First-principles data

Task: estimate the harmonic transition-state theory on optB88-vdW//rev-vdW-DF2 result for the dissociation of adsorbed MoNCl3 into adsorbed MoNCl2 and Cl on Mo/N-terminated β-Mo2N(001) (remark: the same calculation in rev-vdW-DF2 missed its lab check on barriers).
Answer: log₁₀ of the forward rate constant kf (s⁻¹) at 200 °C 11.0, log₁₀ of the forward rate constant kf (s⁻¹) at 300 °C 11.3, log₁₀ of the forward rate constant kf (s⁻¹) at 400 °C 11.6 and 300 °C reverse rate constant per site at unit coverages, log10(k/s⁻¹) 12.0